First-principles data

Li9Fe6V(PO4)8 in Pm by HSE06 → calculated smallest direct gap 2.17 eV, theoretical density 3.48 g/cm^3, ΔE vs. competing phases 7 meV per atom
Zr9C in Cmmm by r²SCAN → average volume per atom 21.5 Å³ per atom
Sc6Ni3P4S2 in Cmcm by r²SCAN → E_f -1.57 eV per atom
NiB3 in P2_1 by r²SCAN → total magnetic moment per atom 0.00 μ_B/atom
CoSnO4 in P2_1/c by r²SCAN+U+rVV10 → E_f -1.35 eV per atom
schiavinatoite (NbBO4) by r²SCAN → total magnetic moment per atom 0.00 μ_B/atom
Cr3Te4 in C2/m, (101)-oriented surface by r²SCAN → surface energy γ 0.27 J m-2
Ir2AsO5 in C2/m by r²SCAN+rVV10 → theoretical density 9.78 g/cm^3, ΔE vs. competing phases 142 meV per atom, cohesive energy 4.97 eV per atom
YSi5 in P2/m by PET-MAD, harmonic, on a structure that the potential relaxed and DFT didn't → wavenumber of the lowest-lying q = 0 optical phonon computed with an ML potential (negative for an unstable mode) 25 cm⁻¹, highest Γ-point phonon frequency without LO-TO splitting (machine-learning potential) 517 cm⁻¹, MLIP-predicted frequency of the softest cell-doubling mode (negative for an unstable mode) 11 cm⁻¹, largest imaginary phonon frequency from a machine-learning potential (given as negative, 0 if none) 0 cm⁻¹, upper limit of the phonon spectrum predicted by an ML potential 534 cm⁻¹, first moment of the normalised phonon DOS from a machine-learned potential 281 cm⁻¹
Ni3MoO6 in R3 by r²SCAN → incompressibility 176 GPa
AgAu2NpSe6 in C2/m by r²SCAN+rVV10 → E_f -0.51 eV per atom
Ti4MnIn2Ga in Pmmm by r²SCAN → incompressibility 100 GPa